Q: What does HISS + transition-state theory with a kT/h prefactor give for a normally bonded Si-N pair near the polar-face 4H-SiC/nitrided SiO2 interface (0.3 Å into the amorphous SiO2 from interface 1, the Si face, (0001), of 4H-SiC against nitrided SiO2, total charge 0, reaction: among the atoms of Si-N + HCl, a step that breaks Si-C and Cl-H and forms Si-Cl, Si-C and N-H) (remark: one path at one site in one model; a more direct path may be much lower; more than one step, with one saddle converged; the reactants have a lower arrangement; not checked against measurements)?
A: The log10 of the zero-point-energy-corrected forward reaction frequency in Hz (s⁻¹) at 125 °C is 8.6 and the log10 of the zero-point-energy-corrected forward reaction frequency in Hz (s⁻¹) at 400 °C is 10.6.